Q: What does PET-OMat-S (machine-learned potential) give for Ni$_{2}$LaGeN (100) (Cmcm, no. 63) (7.3 Å film)?
A: The surface energy is 1.3 J/m2.

Task: estimate the DFT (r2SCAN) result for the (100) surface of Ta2PtPd4 (C2/m) (8.9 Å film).
Answer: surface energy 2.2 J/m2

Task: estimate the r2SCAN+SOC result for Zr$_{4}$NS (100) (I4$_{1}$md, no. 109) (7.9 Å film) (remark: doubtful: it includes the strain energy of another functional's geometry).
Answer: surface energy 1.6 J/m2

Q: What does MS1 give for the (101) surface of Zr5Ti4Ir4 (I4/m) (7.9 Å film) (remark: doubtful: it includes the strain energy of another functional's geometry)?
A: The surface energy is 1.9 J/m2.